We ran RPBE on manganese at the (20-21)[1-210] symmetric tilt grain boundary in hcp ruthenium (areal solute density 1/0.72 nm⁻²) (remark: the same calculation in r2SCAN missed its lab check) and found that its segregation energy at the most stable site, relative to a substitutional site in bulk Ru (negative = favorable segregation) is -0.22 eV.